Calculated properties

* ordered In0.5Ga0.5Se0.75Te0.25 (#8), +1% biaxial strain in the (100) plane: rVV10 volume 30.0 Å³/atom
* La2Pd2PSbO2 (#99): DFT-PBEsol (remark: without LO-TO splitting) highest zone-center phonon frequency 381 cm-1
* AlBiO3 (aluminum bismuth oxide) (#12), +2% biaxial strain in the (001) plane: SevenNet-0 (machine-learned potential) volume 12.8 Å³/atom
* V-Rh compound V2Rh3 (#71), at 4 GPa: DFT-PBEsol (remark: without LO-TO splitting) highest zone-center phonon frequency 269 cm-1
* ScAgCd2 (Fm-3m), +1.6% biaxial strain in the (111) plane: DFT-HSE06 theoretical band gap 0.00 eV
* WNi4 (I4/mmm), on the lattice of WRh4: LDA (VWN) net magnetic moment 0.29 μB/atom
* Ba-Ca-Sn-Bi compound BaCaSnBi (#47): DFT-HSE06 volume 33.8 Å³/atom
* HfVI6 (hafnium vanadium iodide) (#12): CHGNet 0.3.0+D3(BJ) (machine-learned potential) volume 33.9 Å³/atom